c-BN, carbon incorporated on the nitrogen sublattice (C_N), charge 0, spin 1/2, about C3v symmetry, nucleus: B with 3 N at 1.53 to 1.54 Å and 1 C at 1.74 Å, 1.74 Å from the atom with the most spin by DD-PBE0 on HSE06 geometries => a_iso(¹¹B) 29.9 MHz, axial part b of the boron-11 hyperfine tensor (where A∥ = a + 2b) 17.5 MHz, e²qQ/h for ¹¹B 1.23 MHz, Voronoi spin population of the atom 0.160 electrons